Calculated properties

Within r²SCAN+rVV10, triclinic FH4Li4Ru (P-1) is found to have a crystallographic density D_x of 2.58 g/cm3 and a cohesive energy per atom of 3.11 eV per atom.
monoclinic CaFe5O9 (P2_1/c) was studied in r²SCAN+U, where its crystallographic density D_x equals 4.85 g/cm3 and its energy above the convex hull of competing phases equals 55 meV per atom.
monoclinic Cu4Hf3Sn4 (Cm) was studied in r2SCAN, where its crystallographic density D_x equals 9.21 g/cm3, its energy above the convex hull of competing phases equals 20 meV per atom, its cohesive energy per atom equals 4.56 eV per atom and its density of states at the Fermi level equals 0.12 per eV per atom.
trigonal Co3CuNi2Te2 (P3m1) was studied in r2SCAN, where its crystallographic density D_x equals 7.45 g/cm3, its energy above the convex hull of competing phases equals 117 meV per atom, its cohesive energy per atom equals 3.98 eV per atom and its density of states at the Fermi level equals 0.71 per eV per atom.
Within r2SCAN, triclinic GaNa3O5 (P-1) is found to have a crystallographic density D_x of 3.15 g/cm3, an energy above the convex hull of competing phases of 169 meV per atom and a cohesive energy per atom of 3.55 eV per atom.
Within r2SCAN, tetragonal Hf3Nb2Sb3 (P4/nmm) is found to have a crystallographic density D_x of 10.44 g/cm3, an energy above the convex hull of competing phases of 36 meV per atom, a cohesive energy per atom of 5.43 eV per atom and a density of states at the Fermi level of 0.51 per eV per atom.
Within r2SCAN, cubic AlCTi3 (Pm-3m) is found to have a crystallographic density D_x of 4.19 g/cm3, an energy above the convex hull of competing phases of -10 meV per atom, a cohesive energy per atom of 5.72 eV per atom and a density of states at the Fermi level of 0.53 per eV per atom.
monoclinic Ge2Ir2PbSn3 (P2_1) was studied in r2SCAN, where its crystallographic density D_x equals 10.61 g/cm3, its energy above the convex hull of competing phases equals 125 meV per atom, its cohesive energy per atom equals 4.42 eV per atom and its density of states at the Fermi level equals 0.49 per eV per atom.
rhombohedral Al4Cu3PS6 (R3) was studied in r2SCAN, where its crystallographic density D_x equals 3.32 g/cm3, its energy above the convex hull of competing phases equals -1 meV per atom and its cohesive energy per atom equals 4.31 eV per atom.
TaCoNi2 (I4/mmm) was studied in r2SCAN, where its crystallographic density D_x equals 12.29 g/cm3, its energy above the convex hull of competing phases equals 39 meV per atom, its cohesive energy per atom equals 5.73 eV per atom and its density of states at the Fermi level equals 0.40 per eV per atom.
monoclinic AgBa2F2Hg2RbS2Se2 (C2/m) was studied in r2SCAN, where its crystallographic density D_x equals 6.20 g/cm3, its energy above the convex hull of competing phases equals 43 meV per atom and its cohesive energy per atom equals 3.52 eV per atom.
orthorhombic CsO6Rh3 (Cmcm) was studied in r2SCAN, where its crystallographic density D_x equals 5.28 g/cm3, its energy above the convex hull of competing phases equals 28 meV per atom, its cohesive energy per atom equals 4.50 eV per atom and its density of states at the Fermi level equals 0.75 per eV per atom.